DFT results

| Compound | Symmetry | Theory | Result |
|---|---|---|---|
| Ti4Co5In | No. 123 | r2SCAN | 400–700 nm absorption cross section per volume of a sphere in water in the small-particle limit 8.0 μm²/μm³; 700–1350 nm absorption cross section per volume of a sphere in water in the small-particle limit 4.8 μm²/μm³ |
| Ba2ReF8 | No. 12 | r2SCAN | largest sphere-integrated spin magnetic moment 1.46 Bohr magnetons |
| CuSnAs2 | No. 31 | r2SCAN | position of the reflectivity dip 480 nm; dip reflectivity R_dip 35 % |
| Sc8OSe4S3 | R-3m | r2SCAN | 400–700 nm absorption cross section per volume of a sphere in water in the small-particle limit 35 μm²/μm³; 700–1350 nm absorption cross section per volume of a sphere in water in the small-particle limit 7.4 μm²/μm³ |
| Hf4Ni15Sn | No. 123 | r2SCAN | heat of formation -0.41 eV/atom |
| MgPtF6 | No. 12 | r²SCAN+rVV10 | hydrostatic pressure coefficient of the energy gap 10.7 meV/GPa; theoretical change in band gap per unit volumetric strain -0.40 eV; theoretical direct-gap volume deformation potential aV -0.91 eV; B 37.9 GPa |
| Sc5Pt9Si7 | P-6 | r2SCAN | optical reflectivity R at 450 nm 49 %; optical reflectivity R at 550 nm 51 %; optical reflectivity R at 633 nm 52 %; optical reflectivity R at 650 nm 52 % |
| Fr2KLaCl6 | Fm-3m | r²SCAN+rVV10 | occupation n_3p per K atom 6.0; mean energy of the filled potassium 3p states measured from the valence band edge -10.41 eV; occupation n_5d per La atom 1.6; occupation n_4f per La atom 0.2; mean energy of the filled lanthanum 4f states measured from the valence band edge -0.42 eV; occupation n_3p per Cl atom 5.6 |
| Li2FeCrO4 | No. 2 | r²SCAN+U shifted to the HSE06 gap | threshold energy for direct absorption of 1 per micrometer 3.01 eV; theoretical absorption onset relative to the band gap 0.11 eV; threshold energy for direct absorption of 10 per micrometer 3.39 eV; direct optical absorption coefficient α at λ = 589 nm 0.00 per μm; ideal solar conversion efficiency of a 0.5 micron thick PV cell without phonon-assisted absorption 4.2 % |
| Mo2FeGaN | No. 123 | r2SCAN | Drude plasma frequency 4.50 eV; rms electron group velocity at EF 4.54 ×10⁵ m/s; resistivity–mean free path product (ρλ) 11.7 ×10⁻¹⁶ Ω m²; smallest intraband plasma frequency 3.24 eV; maximum plasma frequency 5.01 eV; resistivity–mean free path product along the best axis 9.64 ×10⁻¹⁶ Ω m² |
| HoY4N5 | No. 139 | r²SCAN shifted to the HSE06 gap | refractive index for 589 nm light polarised normal to the c axis 3.01; index of refraction along c at a wavelength of 589 nm 3.02 |
| MgCo4Ga5 | P4/mmm | r2SCAN | Co 3d contribution to N(EF) in states per eV per Co atom 0.61; Ga 4s contribution to N(EF) in states per eV per Ga atom 0.040; Ga 4p contribution to N(EF) in states per eV per Ga atom 0.18 |
| Sr3Ti2VO9 | No. 12 | r²SCAN+U | ratio of bulk modulus to shear modulus 1.56; vl 8.07 km/s; speed of sound (transverse waves) 4.75 km/s; average elastic wave velocity vm 5.26 km/s; TD 688 K; κph,min 1.9 W m⁻¹ K⁻¹ |
| NiAl | No. 198 | r2SCAN | mean Bader atomic volume of nickel 18.2 Å³; mean Bader atomic volume of aluminum 5.8 Å³ |
| VFeGa | No. 107 | r2SCAN | bulk modulus K 128 GPa |
| Y3TiNi8 | No. 160 | r2SCAN | L* 83; color coordinate a* 2; CIELAB b* (+ yellow, − blue) 6; colour coordinate C* (CIELAB) 6 |